Q: What does r²SCAN+rVV10 shifted to the HSE06 gap give for tetragonal magnesium gallium selenide (MgGa$_2$Se$_4$) [I$\bar{4}$2m, #121]?
A: The ordinary refractive index at 589 nm is 2.67 and the refractive index along the c axis at 589 nm is 2.63.

Task: estimate the r²SCAN shifted to the HSE06 gap result for orthorhombic LiCuUS$_4$ [Imm2, #44].
Answer: index of refraction for a-polarized light (589 nm) 2.76, index of refraction along b at a wavelength of 589 nm 3.21 and refractive index along the c axis at 589 nm 3.21

Q: What does r²SCAN+rVV10 shifted to the HSE06 gap give for WTe2 [P-6m2]?
A: The ordinary refractive index at 589 nm is 4.83 and the refractive index along the c axis at 589 nm is 3.66.

Task: estimate the r²SCAN+rVV10 shifted to the HSE06 gap result for tetragonal Tl$_2$ZnSiTe$_4$ [I$\bar{4}$2m, #121].
Answer: ordinary refractive index at 589 nm 3.86 and refractive index along the c axis at 589 nm 4.38

Task: estimate the r²SCAN+rVV10 shifted to the HSE06 gap result for orthorhombic La$_3$TiSe$_6$ [Cmc2$_1$, #36].
Answer: index of refraction for a-polarized light (589 nm) 2.46, index of refraction along b at a wavelength of 589 nm 2.41 and refractive index along the c axis at 589 nm 2.39

Q: What does r²SCAN shifted to the HSE06 gap give for triclinic CsAg$_2$(SeO$_3$)$_2$ [P$\bar{1}$, #2]?
A: The refractive index n at 48° from [100] (λ = 589 nm) is 1.51, the 589 nm refractive index along an indicatrix axis inclined at 24° to b is 1.89 and the refractive index n at 43° from [100] (λ = 589 nm) is 2.10.

Q: What does r²SCAN+rVV10 shifted to the HSE06 gap give for NHS2O4Cl2 [P21/c]?
A: The index of refraction at 589 nm for light polarized perpendicular to the ab-plane is 1.65, the index of refraction for a-polarized light (589 nm) is 1.69 and the index of refraction along b at a wavelength of 589 nm is 1.75.

Q: What does r²SCAN+rVV10 shifted to the HSE06 gap give for orthorhombic Cs$_2$HgBr$_3$Cl [Immm, #71]?
A: The index of refraction for a-polarized light (589 nm) is 1.92, the index of refraction along b at a wavelength of 589 nm is 2.01 and the refractive index along the c axis at 589 nm is 1.97.

Q: What does r²SCAN+rVV10 shifted to the HSE06 gap give for tetragonal MnTl$_2$SiPo$_4$ [I$\bar{4}$2m, #121]?
A: The ordinary refractive index at 589 nm is 4.37 and the refractive index along the c axis at 589 nm is 4.75.

Q: What does r²SCAN+rVV10 shifted to the HSE06 gap give for orthorhombic molybdenum(VI) oxide (MoO$_3$) [Cmcm, #63]?
A: The index of refraction for a-polarized light (589 nm) is 4.08, the index of refraction along b at a wavelength of 589 nm is 2.43 and the refractive index along the c axis at 589 nm is 3.39.
As measured, MoO3 (Pnma) has a refractive index of 2.3.

Q: What does r²SCAN+rVV10 shifted to the HSE06 gap give for monoclinic ordered CdSnSb$_{0.5}$P$_{1.5}$ [C2, #5]?
A: The n(589 nm) at 44° from c is 4.16, the refractive index n at 17° from [100] (λ = 589 nm) is 4.45 and the index of refraction along b at a wavelength of 589 nm is 4.47.

Q: What does r²SCAN+rVV10 shifted to the HSE06 gap give for tetragonal CsAuI$_3$ perovskite [I4/mmm, #139]?
A: The ordinary refractive index at 589 nm is 1.07 and the refractive index along the c axis at 589 nm is 2.54.

Q: What does r²SCAN+rVV10 shifted to the HSE06 gap give for monoclinic C$_{16}$H$_{18}$Br$_2$N$_2$Zn [P2$_1$/m, #11]?
A: The index of refraction along b at a wavelength of 589 nm is 1.64, the refractive index n at 27° from [100] (λ = 589 nm) is 1.87 and the n(589 nm) at 20° from c is 2.31.

Q: What does r²SCAN+rVV10 shifted to the HSE06 gap give for monoclinic C$_{12}$H$_{11}$ClN$_2$O [P2$_1$, #4]?
A: The index of refraction along b at a wavelength of 589 nm is 1.73, the n(589 nm) at 14° from c is 1.78 and the refractive index n at 21° from [100] (λ = 589 nm) is 1.97.

Task: estimate the r²SCAN+rVV10 shifted to the HSE06 gap result for RbBS2 [R-3c].
Answer: ordinary refractive index at 589 nm 2.09 and refractive index along the c axis at 589 nm 1.71

Q: What does r²SCAN+U shifted to the HSE06 gap give for orthorhombic MgFeGeO$_4$ [Imma, #74]?
A: The index of refraction for a-polarized light (589 nm) is 1.94, the index of refraction along b at a wavelength of 589 nm is 1.95 and the refractive index along the c axis at 589 nm is 1.95.